1. magnesium- and hafnium-codoped wurtzite GaN, with 8.33% and 8.33% of cation sites occupied, respectively, (0001) film, -2% epitaxial strain, one Ga$_{40}$Mg$_{4}$Hf$_{4}$N$_{48}$ SQS supercell: r²SCAN+rVV10 effective coordination number of Ga 4.0, mean bond length of Ga 1.932 Å, effective coordination number of Mg 4.0, mean bond length of Mg 2.031 Å, effective coordination number of Hf 4.0, mean bond length of Hf 2.025 Å
2. sphalerite-type Ga$_{0.75}$Sc$_{0.25}$N with Al occupying 16.7% of the cation sublattice, fully relaxed, single Ga$_{28}$Sc$_{12}$Al$_{8}$N$_{48}$ SQS: r²SCAN+rVV10 effective coordination number of Ga 4.0, mean bond length of Ga 1.959 Å, effective coordination number of Sc 4.0, mean bond length of Sc 2.069 Å, effective coordination number of Al 4.0, mean bond length of Al 1.903 Å
3. strontium- and tin-codoped wurtzite GaN, with 4.17% and 4.17% of cation sites occupied, respectively, fully relaxed, single Ga$_{44}$Sr$_{2}$Sn$_{2}$N$_{48}$ SQS: r²SCAN+rVV10 effective coordination number of Ga 4.0, mean bond length of Ga 1.951 Å, effective coordination number of Sr 4.0, mean bond length of Sr 2.360 Å, effective coordination number of Sn 4.0, mean bond length of Sn 2.052 Å
4. w-GaN:Sc with Sc at 16.7% of cation sites, (0001) film, -2% epitaxial strain, one Ga$_{40}$Sc$_{8}$N$_{48}$ SQS supercell: r²SCAN+rVV10 effective coordination number of Ga 4.0, mean bond length of Ga 1.935 Å, effective coordination number of Sc 4.0, mean bond length of Sc 2.051 Å, effective coordination number of N 3.9, mean bond length of N 1.949 Å
5. Hf$_{0.5}$Zr$_{0.5}$O$_{2}$ + 6.25 at.% Ga (cation basis), orthorhombic Pbca, antipolar, with 1.56% of O sites empty to balance the dopant charge, in-plane cell vectors of the polar phase's (001) plane scaled by -1% biaxial strain, own orientation of lowest energy, one special quasi-random Hf$_{15}$Zr$_{15}$Ga$_{2}$O$_{63}$ cell: r²SCAN+rVV10 effective coordination number of Ga 5.0, mean bond length of Ga 1.976 Å, effective coordination number of Hf 6.8, mean bond length of Hf 2.127 Å, effective coordination number of Zr 6.7, mean bond length of Zr 2.137 Å
6. polar orthorhombic (Pca21) ZrO2 with Ga on 3.12% of the cation sites and Nb on 3.12% of the cation sites, stress-free, one quasi-random Zr30GaNbO64 cell: r²SCAN+rVV10 effective coordination number of Ga 5.4, mean bond length of Ga 2.016 Å, effective coordination number of Zr 6.7, mean bond length of Zr 2.143 Å, effective coordination number of Nb 6.3, mean bond length of Nb 2.038 Å
7. magnesium- and zirconium-codoped wurtzite GaN, with 12.5% and 12.5% of cation sites occupied, respectively, fully relaxed, single Ga$_{36}$Mg$_{6}$Zr$_{6}$N$_{48}$ SQS: r²SCAN+rVV10 effective coordination number of Ga 3.9, mean bond length of Ga 1.953 Å, effective coordination number of Zr 3.9, mean bond length of Zr 2.060 Å, effective coordination number of Mg 4.0, mean bond length of Mg 2.060 Å
8. Pca2₁ Hf$_{0.5}$Zr$_{0.5}$O$_{2}$ with 12.5% Ga on cation sites, compensated by vacancies on 3.12% of O sites, fully relaxed, single Hf$_{14}$Zr$_{14}$Ga$_{4}$O$_{62}$ SQS: r²SCAN+rVV10 effective coordination number of Ga 5.1, mean bond length of Ga 1.960 Å, effective coordination number of Hf 6.4, mean bond length of Hf 2.116 Å, effective coordination number of Zr 6.4, mean bond length of Zr 2.129 Å